First-principles data

Al3PSbAs in Pmm2 (2 + 2 superlattice) was studied in MACE-MPA-0 (machine-learned potential), where its atomic volume equals 24.2 Å3/atom.

A sheet of ZrSeTe was studied in PBE+D3(BJ), where its E_f equals -0.98 eV per atom.

Within DFT (PBEsol), ZnCd2S2Te in Imm2 (remark: doubtful) is found to have a harmonic average of the effective mass of holes over crystal directions of 0.167 m0.

Within DFT (PBE), Cd2EuSbAs in P3m1 (1 + 1 superlattice) is found to have a theoretical bandgap energy of 0.00 eV.

Within DFT (PBE), ordered Ta0.5Nb0.5WGeSi3 in Pc (2 + 2 superlattice) is found to have a N(E) within ~0.4 eV of E_F of 0.254 states/eV per atom.

Within HSEsol, a sheet of BiSbTe3 (remark: doubtful) is found to have an electron affinity of 4.26 eV.

ordered AlSb0.5As0.5 in P-4m2 (1 + 1 superlattice) was studied in r2SCAN meta-GGA, where its average electron effective mass equals 0.18 m0.

TaNbO4F2 in Pmmm (3 + 3 superlattice) was studied in DFT (PBEsol), where its average electron effective mass equals 0.57 m0.